DFT results

NaLiTaNbO6 (R3); HSE06 hybrid DFT (remark: doubtful: it includes the strain energy of another functional's geometry); enthalpy of mixing ΔH_mix from the R3 end members NaLiTa2O6 and NaLiNb2O6: -0.350 meV/atom
rhombohedral Bi2Se3, 2D sheet, 3 layers; rSCAN; electron affinity χ: 5.10 eV
SnSi5C3Ge3 (P3m1); DFT (PBE); formation energy: 0.37 eV atom⁻¹
Ga4CdZnO8 (No. 216); GFN1-xTB (tight binding); atomic volume: 11.9 Å³/atom
Ge2InSbTe5 (No. 156), neutral In vacancy, 36-atom cell, from the pure elements; rVV10 (remark: doubtful); defect formation enthalpy ΔH_f: 1.11 eV
Si4Ge3C (No. 215); DFT (PBEsol); polycrystalline longitudinal sound velocity: 6.853 km/s; polycrystalline transverse sound velocity: 4.041 km/s; elastic-constant Debye temperature T_D: 509.4 K
Ga2CuAgSe4 (No. 82), substitutional Cd on the Ag site, 1 in 4; optB86b-vdW (remark: doubtful: it includes the strain energy of another functional's geometry); ΔE_sub: 0.13 eV
Al4ZnMgO8 (No. 216), neutral O vacancy (next to 3 Al and 1 Zn), 28-atom cell, from the pure elements; DFT (PBE) (remark: doubtful: it includes the strain energy of another functional's geometry); defect formation enthalpy ΔH_f: 5.52 eV
Ti2CO2 (No. 119), (100) facet, 8.2 Å film; DFT-LDA (remark: doubtful: the gap is so narrow that the bands may be crossed or inverted); theoretical bandgap: 0.03 eV
alpha-Si3N4 (P31c), neutral N interstitial, 28-atom cell, N-rich; PBEsol+D3; defect formation enthalpy ΔH_f: 4.25 eV
CuCoSbAs (No. 156); MACE-MPA-0 (machine-learned potential) (remark: without LO-TO splitting); highest optical phonon frequency at Γ: 227 1/cm
W2Mo5, (001) film, about 10 Å thick ({411} on the underlying cubic axes); DFT (PBE); theoretical bandgap: 0.00 eV
HgCd2Mg2Te5 (No. 160); DFT (PBEsol); K_0: 39 GPa
InAuCuLu (No. 216); DFT (PBEsol); atomic volume: 18.4 Å³/atom
CdSr (No. 221); r2SCAN meta-GGA; mean density of states in a window of roughly ±0.4 eV centred on E_F: 0.701 states/eV per atom
MoW3Se8 (No. 25), neutral Se vacancy (site 1 of 4), 24-atom cell; TPSS; theoretical largest E_g near the Fermi energy: 0.528 eV; theoretical energy separation between the highest filled and lowest empty states: 0.528 eV
Ag2BrCl (No. 123); DFT (PBEsol); theoretical bandgap: 0.45 eV
orthorhombic MnP (Pnma), (001) surface, 5.8 Å film; DFT (PBE); mean NN distance: 2.278 Å; distance between the top and bottom atomic planes of the slab: 5.174 Å; smallest interatomic separation: 2.243 Å
ZrHfSi2 (No. 11); PET-OMat-S (machine-learned potential); lowest zone-center optical phonon frequency (negative if imaginary): 114.7 1/cm
CoMoTi (No. 46), (010) facet, 8.8 Å film; EAM (force field); surface formation energy: 2.07 J/m^2
CdGeO3 (R-3c), Ga substituting for Ge, 1 in 8; LAK (remark: doubtful: it includes the strain energy of another functional's geometry); ΔE_sub: 0.85 eV
CuI (P3m1), sheet, 1 layer; PBE+D3(BJ); cleaving energy: 0.33 J/m^2
SrSi2 (P4132), (001) surface, 4.9 Å film; DFT (PBE); workfunction: 2.92 eV
Sc3ThAs4 (No. 221), neutral Sc vacancy, 32-atom cell; r2SCAN meta-GGA; mean radial shift ⟨Δr⟩ of the defect's first neighbours (negative if inward): 0.105 Å; maximum atomic displacement in the host lattice: 0.123 Å
Al6GaInAs8 (No. 44); PET-OMAD-S (machine-learned potential); enthalpy of mixing ΔH_mix from the Amm2 end members GaAl3As4 and InAl3As4: 1.410 meV/atom
GaTe, neutral Te vacancy in a sheet, under +2.4% of biaxial strain in its plane, 36-atom cell, Te-rich; DFT-LDA (remark: doubtful: it includes the strain energy of another functional's geometry); defect formation enthalpy ΔH_f: 2.94 eV
AlMn2B2 MAB phase, (100) facet, 5.8 Å film; DFT (PBE); net magnetic moment μ: 0.75 Bohr magnetons per atom
Bi2Sb2SeTe5 (No. 6); PET-OMat-S+D3(BJ) (machine-learned potential); formation energy: -0.20 eV atom⁻¹
ferroelectric LiNbO3 (R3c); r2SCAN meta-GGA; lattice parameter a: 5.130 Å; lattice parameter c: 13.89 Å; density: 4.654 g/cm^3; mean NN distance: 1.913 Å; average nearest-neighbor distance around Nb (CN = 6): 2.007 Å [measured: a = 5.147, c = 13.862 Å (hexagonal), density 4.64 g/cm³ (trigonal, X-ray density)]
TaWMo2S8 (Cm), sheet, 2 layers; r2SCAN+D3(BJ); workfunction: 5.91 eV
NiPtCoFe (No. 123), neutral antisite Ni on the Pt sublattice, 32-atom cell, from the pure elements; r2SCAN meta-GGA (remark: doubtful: it includes the strain energy of another functional's geometry); defect formation enthalpy ΔH_f: 0.38 eV
LiSbTe2 (P-3m1); r2SCAN+rVV10; directionally averaged hole effective mass (harmonic mean): 0.285 m0